Simulation summary

* single Sr atom on freestanding 1T-PtSe2 monolayer with one Se vacancy in the top Se layer, at the highest point of the minimum-energy path through the sheet: r2SCAN+rVV10 height above the sheet's mid-plane 0.75 Å, Bader charge of Sr 1.48 e, shortest Sr-Pt distance 2.78 Å, shortest Sr-Se distance 3.04 Å, deformation energy of the sheet 5.11 eV
* substitutional N on an O site with added F near the amorphous SiO2/amorphous InGaZnO4 interface, distance from interface 1 into the amorphous InGaZnO4: 1.3 Å: DFT-HSE06 (remark: one site in one model; its depth differs with its charge; this method missed its lab check) isotropic N-14 hyperfine coupling of the atom with the most spin (charge state +5) 130.2 MHz
* α-cristobalite SiO2(101) slab bearing 4.9 single silanols (≡Si-OH) per square nanometer of surface, band of the rock of CH3 bonded to Si (the lower in wavenumber of 2 such; one mode per cell) at the reacting site after the step O-H* + SiMe2(NMe2)2 → O-SiMe2(NMe2)* + HNMe2, cell area 1.6 nm²: r2SCAN+rVV10 (remark: not checked against measurements; the product may have lower forms) infrared intensity (per cell, field normal to the surface) 1.6 km/mol
* monoclinic HfO2 (space group P21/c), pair made of C at the O position and Sn at the Hf position, at the O site with 3 Hf neighbors (average distance 2.08 Å), spin moment 0 μB in the +2 charge state and 1 μB in the +1 charge state, with the +2 charge state in a metastable structure: DFT-HSE06 (remark: a lower electronic state was found; one charge is never the lowest (negative U); such energies were too low in their lab check) vertical emission energy if radiative (electron capture at charge +2) 2.06 eV, vertical photoionization energy (electron release from charge +1) 4.68 eV
* reaction Sc(acac)3* → Sc(CH3C(O)CHC(CH2)O)(acac)2* + H* on Sc/Si-terminated ScSi(010) (axes c < a < b), acac: acetylacetonate: r2SCAN+rVV10//rev-vdW-DF2 (remark: the same calculation in rev-vdW-DF2 missed its lab check) activation barrier from the adsorbed reactant 0.74 eV, energy of the transition state relative to the gas-phase reactant -4.87 eV
* amorphous 1:2:1 indium-gallium-zinc oxide, O atom (bonded to 3 Ga at 1.84 to 1.98 Å), melt-quench model no. 8, without defects: r2SCAN with semicore states (remark: such values missed their lab check; a learned potential made the glass) quadrupole coupling C_Q of ¹⁷O 4.78 MHz
* amorphous In-Ga-Zn oxide (In:Ga:Zn = 3:2:1), O atom (bonded to 1 In and 2 Ga; 2.56 Å from the defect) at interstitial H (charge -1; as H on metal; nearest metals In at 1.8 Å, Ga at 2.4 Å, Ga at 2.9 Å, In at 2.9 Å and Zn at 3.0 Å): LAK on r2SCAN geometries (remark: such values missed their lab check; a learned potential made the glass; usually not the lowest form at this charge) quadrupole coupling C_Q of ¹⁷O 5.43 MHz
* H2* → 2 H* on Al/Co-terminated CoAl(110) at 3.3 N(CH3)2 nm⁻² precoverage, surface cell area 0.91 nm²: harmonic transition-state theory on r2SCAN+rVV10//rev-vdW-DF2 (remark: the same calculation in rev-vdW-DF2 missed its lab check on clean surfaces' barriers; the saddle is mainly another motion than the bond's breaking; the slab's lower magnetic state isn't used) log10 of the forward rate constant in s⁻¹ (200 °C) 11.5, log10 of the forward rate constant in s⁻¹ (300 °C) 11.6, log10 of the forward rate constant in s⁻¹ (400 °C) 11.6, log10 of the backward rate constant in s⁻¹ (300 °C, per site at unit coverages) -1.4, log10 of the reaction probability per collision from the gas (300 °C, if the layer doesn't block it) -0.7
* vanadium at the coincidence-lattice interface of copper (111) with the nitrogen-terminated (0001) face of WC-type TaN, most open Cu site substituted (one solute per 0.66 nm²), 4:3 commensurate cells, misorientation 30°, TaN strains -0.6% and -0.6%: DFT-r2SCAN (remark: not checked against measurements; an idealized interface, with no sites tried inside the TaN; the two sides sheared, so it depends on the coverage) segregation energy from a substitutional site in bulk Cu (negative if bound) 0.01 eV
* (CH3)3CNH2 adsorbed on Ru(0001) precovered with 1.3 PhEt per nm², 1.59 nm² cell, PhEt: ethylbenzene: r2SCAN+rVV10//rev-vdW-DF2 (remark: the same calculation in rev-vdW-DF2 missed its lab check on clean surfaces; the clean surface's cell may differ in width) change in adsorption energy from the clean surface (positive if weaker) 0.28 eV
* bilayer of H-WSTe (S-W-Te from the bottom) in AbA BcB stacking, sites labeled bottom to top, uppercase for anions and lowercase for cations: r2SCAN+rVV10 (remark: rough, as the gap is nearly or fully closed) interlayer spacing between the facing atomic planes 3.304 Å, interlayer shear mode of rigid layers 15.4 cm-1, interlayer breathing mode of rigid layers 25.0 cm-1
* NaCl-type ZnO with lithium substituting for 8.33% of the cations and charge-balancing vacancies at 4.17% of the oxygen positions, σ = 0, single SQS configuration, Zn44Li4O46: DFT-PBEsol (remark: not checked against measurements) lattice constant a 4.257 Å
* RhSi (space group Pnma), P interstitial, P_Si plus the kicked-out Si atom, p_PH3 = p_H2 = 1 bar, competing compounds not considered: DFT-r2SCAN (remark: not checked against measurements; the lowest interstitial has a host atom off its site, which may take a high barrier to reach; in the undisturbed crystal it would dissolve less, bind to vacancies more strongly and perhaps move faster) log10 of the solubility in P atoms per host atom (100 °C) -32.2, log10 of the solubility in P atoms per host atom (400 °C) -17.4, log10 of the solubility in P atoms per host atom (800 °C) -10.4
* hexagonal La2O3 (space group P-3m1), Si on La's site next to Sr on La's site, in its lowest form at each charge: DFT-r2SCAN (remark: not checked against measurements) relaxation volume (charge 0) -3.2 Å³, slope of the formation energy with tensile biaxial strain in the (001) plane (charge 0) 251 meV/%, slope of the formation energy with tensile strain under uniaxial stress along [100] (charge 0, minimum over orientations) 42 meV/%, slope of the formation energy with tensile strain under uniaxial stress along [100] (charge 0, maximum over orientations) 51 meV/%
* monoclinic ZrO2 (space group P21/c), C on O's site next to Ge on Zr's site, charge +1, spin 1/2, on the O site with 4 Zr at a mean 2.21 Å, about C1 symmetry, nucleus: Zr with 7 O at 2.02 to 2.33 Å, 3.24 Å from the atom with the most spin: DFT-HSE06 (remark: this charge is never the stable one; the isotropic part is numerically unsure by about 3 MHz; the isotropic part lacks core polarization) principal ⁹¹Zr hyperfine value (smallest in size) -6.30 MHz, principal ⁹¹Zr hyperfine value (middle in size) -6.78 MHz, principal ⁹¹Zr hyperfine value (largest in size) -10.8 MHz
* 3C-SiC (space group F-43m), W at the Si position, 3C polytype, charge 0, spin 1, about Td symmetry, nucleus: Si with 4 C at 1.87 to 1.89 Å, 3.12 Å from the atom with the most spin, mean of 12 alike: r2SCAN on HSE06 geometries net spin on the atom (in its Voronoi cell) 0.023 electrons
* gas-phase dissociative electron attachment e⁻ + YCl3(NMe3) → YCl3⁻ + NMe3: PBE0-D3(BJ)//ωB97X-D3(BJ) (remark: not checked against measurements) thermochemical threshold energy at 0 K 0.18 eV
* an O vacancy with 2 Al in place of 2 Hf beside it near the interface of amorphous HfO2 on amorphous SiO2, 1.2 Å into the amorphous HfO2 from interface 1: DFT-HSE06 (remark: one site in one model) net spin moment (charge state +2) 0.00 μB
* surface reaction CN(a) → C(a) + N(a) on the Rh(100) facet: r2SCAN+rVV10//rev-vdW-DF2 (remark: not checked against measurements) reaction energy (each species adsorbed separately) -0.61 eV
* initially bare amorphous Al2O3, after adsorbing 9.9 HBr per nm², 1.11 nm² cell: r2SCAN+rVV10 (remark: a rebuilt layer, which a real surface needn't reach; one patch of a glass that a learned potential made) mean Bader charge before the modification (surface O bonded to 1 H of the added atoms) -1.72 e, mean Bader charge after the modification (surface O bonded to 1 H of the added atoms) -1.52 e, mean length of the intact back bonds to Al before the modification (surface O bonded to 1 H of the added atoms) 1.781 Å, mean length of the intact back bonds to Al after the modification (surface O bonded to 1 H of the added atoms) 1.840 Å
* elementary step CH3OH* ⟶ CH2OH* + H* on an Ir(211) surface precovered with hexafluoroacetylacetonate at 1.6 nm⁻², 1.82 nm² cell, hfac: hexafluoroacetylacetonate: RPBE//rev-vdW-DF2 (remark: not checked against measurements) reaction energy (each species adsorbed separately) -0.40 eV
* (2×1)-O phase on Mo(110), with half a monolayer of O in threefold hollow sites, one impact of a neutral 25 eV Xe atom, along the normal, aimed 0.1 Å from the highest Mo atom, closest distance of the line 1.77 Å to O 1.1 Å above the top and 1.78 Å to O 1.1 Å above the top, with the slab at 0 K, depths taken from the host's highest atom, positive beneath, negative above: r2SCAN molecular dynamics (remark: one trajectory, not a mean) kinetic energy of the slab (at 1.3 fs) 0.00 eV, kinetic energy of the slab (at 11.6 fs) 0.00 eV, kinetic energy of the slab (at 22.3 fs) 0.01 eV, kinetic energy of the slab (at 33.3 fs) 0.23 eV, kinetic energy of the slab (at 45.2 fs) 1.30 eV, kinetic energy of the slab (at 51 fs) 3.98 eV
* a-InGaZnO4 functionalized with OH at 6.9 groups/nm², C atom (in C4H11O3Si; bonded to 3 H and C; one of 2 alike) of the adsorbed product of the step O-Si(OEt)3* + H2O → O-Si(OH)(OEt)2* + EtOH (earlier: Si(OEt)4 binds at O-H and loses OEt as EtOH), adsorbed at a surface density of 0.86 × 10¹⁴ per cm²: PBEsol ΔSCF on r2SCAN+rVV10 geometries (remark: its lab check passed, but had no case like this; one small patch, and a learned potential made the glass; the surface is metastable, as it has a lower form; the product may have lower forms) core-level C 1s binding energy (from the vacuum level of the adsorbate-free surface, calibrated to one measured line) 289.08 eV
* the reaction Si3H8* → SiH3SiH2SiH2* + H* on Ni/Si-terminated NiSi(111) precovered with 2.6 PF3 per nm², 1.16 nm² cell: r2SCAN+rVV10//rev-vdW-DF2 (remark: the same calculation in rev-vdW-DF2 missed its lab check on clean surfaces' barriers) reverse activation barrier from the separately adsorbed products 1.65 eV, energy of the transition state less that on the clean surface, both relative to the gas 0.46 eV